{"formula": "Bi4Te2Se", "sg": "P-3m1", "xc": "r2SCAN+D4, with independent particles", "248 nm k value of the film": 2.29, "thin-film refractive index (n) at λ = 248 nm": 0.97}
{"formula": "LaYO3", "sg": "P3m1", "case": "temperature: 300", "xc": "Boltzmann equation in r2SCAN", "directionally averaged lattice contribution to the thermal conductivity at 300 K (DFT, r2SCAN) [W/(m K)]": 4.29, "worst-direction phonon thermal conductivity k_ph at 300 K (Boltzmann transport, r2SCAN) [W/(m K)]": 4.15, "anisotropy factor κ_lat(max)/κ_lat(min) at T = 300 K from the BTE with the r2SCAN meta-GGA": 1.10, "r2SCAN Boltzmann-equation mean phonon linewidth relative to frequency at 300 K [%]": 3.87, "off-diagonal fraction κ_OD/κ_L at 300 K (BTE, r2SCAN) [%]": 7.25}
{"formula": "Ti2MoIr", "sg": "Fm-3m", "case": "(221) slab", "xc": "r2SCAN meta-GGA", "specific surface energy [J/m²]": 2.91}
{"formula": "CdZn4Se4S", "sg": "R3m", "case": "(11-20) surface", "xc": "r2SCAN+rVV10", "ionization energy [eV]": 6.02}
{"formula": "A15 Mo3Ir", "xc": "r2SCAN meta-GGA", "V/N [A^3/atom]": 15.4}
{"formula": "In3SbSe2", "sg": "I4/mmm", "xc": "r2SCAN+rVV10", "V/N [A^3/atom]": 25.7}
{"formula": "Ti4CuO2", "sg": "Cmcm", "xc": "r2SCAN with the coupling to phonons", "Sommerfeld constant γ from r2SCAN [mJ/(mol K²)]": 15.01}
{"formula": "zinc-blende GaN", "sg": "F-43m", "xc": "r2SCAN+rVV10", "lattice contribution to the thermal conductivity at 300 K, maximized over direction (Boltzmann equation, r2SCAN functional) [W/(m K)]": 234.01}
{"formula": "Mg2VO3", "sg": "P-3m1", "case": "double counting: following, kelvin: 600", "xc": "r2SCAN+DMFT at 600 K, paramagnetic", "DMFT gap in the paramagnetic phase [eV]": 3.3, "largest long-lived local moment of the paramagnet along a single axis from dynamical mean-field theory [μB]": 2.88, "highest DMFT-calculated instantaneous local moment along the quantization axis [μB]": 2.96}
{"formula": "Nb2SnC MAX phase", "sg": "P6_3/mmc", "case": "(0001) slab", "xc": "r2SCAN meta-GGA", "specific surface energy [J/m²]": 1.65}
{"formula": "Ga2SiTe", "sg": "Pna2_1", "xc": "HSE06 hybrid DFT", "magnetic moment [μB/atom]": 0.00}
{"formula": "Ca2Zn3SeS4", "sg": "I-4m2", "xc": "HSE06 hybrid DFT", "magnetic moment [μB/atom]": 0.00}
{"formula": "Mn2Ga5", "sg": "P4/mbm", "case": "(210) slab", "xc": "r2SCAN meta-GGA", "work function [eV]": 4.40}
{"formula": "NaNb3Te4O16", "sg": "P2_1/m", "xc": "r2SCAN meta-GGA", "formation energy per atom [eV/atom]": -1.96}
{"formula": "SnS2", "sg": "I-42d", "xc": "AMSET (on r2SCAN's bands)", "μ_n (photodiode) [cm2/V·s]": 42.0, "μ_h (photodiode) [cm2/V·s]": 4.4}
{"formula": "Dy2Ni3Ga5", "sg": "Ibam", "xc": "r2SCAN meta-GGA", "V/N [A^3/atom]": 16.2}